gas-phase bond fission of SiF3Cl yielding SiF2Cl + F / ωB97M-V//ωB97X-D3(BJ) (remark: not checked against measurements) / BDE at 0 K 6.91 eV
gas-phase bond fission of AsFBr yielding AsF + Br / B2GP-PLYP-D3(BJ)//ωB97X-D3(BJ) (remark: not checked against measurements) / BDE at 0 K 2.69 eV
gas-phase bond fission of RhOI2 yielding RhOI + I / ωB97M-V//ωB97X-D3(BJ) (remark: not checked against measurements; unsure, as CCSD(T) disagrees) / BDE at 0 K 1.63 eV
gas-phase dissociation Hf(OMe)4(PH3) → Hf(OMe)3(PH3) + OCH3 / r2SCAN-D4//ωB97X-D3(BJ) (remark: not checked against measurements) / BDE at 0 K 4.73 eV
the gas-phase dissociation CF3CH2I → CF3CH2 + I, parent molecule: 1,1,1-trifluoro-2-iodoethane / ωB97M-V//ωB97X-D3(BJ) (remark: not checked against measurements) / BDE at 0 K 2.27 eV
gas-phase bond fission of SrBr2 yielding SrBr + Br / B2GP-PLYP-D3(BJ)//ωB97X-D3(BJ) (remark: not checked against measurements) / BDE at 0 K 4.22 eV
the gas-phase dissociation AlH2(NiPr2) → AlH(NiPr2) + H / PBE0-D3(BJ)//ωB97X-D3(BJ) (remark: not checked against measurements) / BDE at 0 K 3.41 eV
gas-phase dissociation GaH2(OtBu) → GaH2 + OtBu / CCSD(T)//ωB97X-D3(BJ) (remark: not checked against measurements) / BDE at 0 K 4.23 eV
gas-phase dissociation MoO2EtCl → MoO2Et + Cl / PBE0-D3(BJ)//ωB97X-D3(BJ) (remark: not checked against measurements) / BDE at 0 K 4.27 eV
gas-phase dissociation GeMe3(acac) → GeMe2(acac) + CH3, acac: acetylacetonato / ωB97M-V//ωB97X-D3(BJ) (remark: not checked against measurements) / BDE at 0 K 2.53 eV
the gas-phase dissociation TiMe3 → TiMe2 + CH3 / r2SCAN-D4//ωB97X-D3(BJ) (remark: not checked against measurements) / BDE at 0 K 2.64 eV
Mn–S bond in gas-phase MnS / ωB97M-V//ωB97X-D3(BJ) (remark: not checked against measurements) / BDE at 0 K 2.72 eV
ZrCl2(NH2)2 → ZrCl2(NH2) + NH2 (gas phase) / ωB97M-V//ωB97X-D3(BJ) (remark: not checked against measurements) / BDE at 0 K 4.22 eV
gas-phase dissociation EtCpH → C5H5 (SMILES [C]1=CC=CC1) + C2H5, parent molecule: 1-ethylcyclopentadiene / r2SCAN-D4//ωB97X-D3(BJ) (remark: not checked against measurements) / BDE at 0 K 4.16 eV
gas-phase bond fission of TaBr2 yielding TaBr + Br / r2SCAN-D4//ωB97X-D3(BJ) (remark: not checked against measurements; includes a large, rough spin-orbit shift; a ground state's spin is unsure) / BDE at 0 K 4.82 eV
gas-phase bond fission of SnClBr3 yielding SnClBr2 + Br / B2GP-PLYP-D3(BJ)//ωB97X-D3(BJ) (remark: not checked against measurements) / BDE at 0 K 2.95 eV